r²SCAN predicts that Y4IrIn3 in P4/mmm has a ΔEf of -0.69 eV atom⁻¹.

r²SCAN predicts that triclinic Au13Al2 in No. 2 has a ΔEf of -0.12 eV atom⁻¹.

r²SCAN gives orthorhombic AgAl3 in No. 59 a ΔEf of -0.01 eV atom⁻¹.

r²SCAN predicts that LiAg2SbCl6 in R3 has a ΔEf of -1.04 eV atom⁻¹.

r²SCAN gives Ni5Pt4Au in P4/mmm a ΔEf of -0.08 eV atom⁻¹.

r2SCAN+rVV10 predicts that cubic Rb2KLuBr6 in No. 225 has a ΔEf of -2.01 eV atom⁻¹.

r²SCAN gives trigonal InGaTeO6 in No. 163 a ΔEf of -1.61 eV atom⁻¹.

r2SCAN+U gives CsCeNb2O7 in P4/mmm a ΔEf of -3.18 eV atom⁻¹.

r²SCAN predicts that NbPt5Zn4 in P4/mmm has a ΔEf of -0.65 eV atom⁻¹.

r²SCAN predicts that Cr3Pt12Al in P4/mmm has a ΔEf of -0.43 eV atom⁻¹.

r2SCAN+rVV10 gives rhombohedral PaHBrCl in No. 160 a ΔEf of -1.44 eV atom⁻¹.

r²SCAN gives Mn2Cu3Ge in P63/mmc a ΔEf of -0.12 eV atom⁻¹.